Computed values

With PBEsol, we obtain for Rh substituting for Co in MgIrCoAl (F-43m) (1 in 8) a substitution energy of -1.2 eV.

With DD-r2SCANH, we obtain for RbH3O2 (Cmc21) a computed widest gap near the Fermi level of 8.461 eV and a computed gap between filled and empty levels of 8.461 eV.

Calculations on the (001) surface of CoPd2 (I4/mmm) (11.1 Å film) with HSE06 (remark: doubtful: it includes the strain energy of another functional's geometry) yield a surface energy of 1.1 J/m2.

Calculations on Cd substituting for Si in Y5Si3 (P63/mcm) (1 in 18) with r2SCAN yield a substitution energy of 1.8 eV.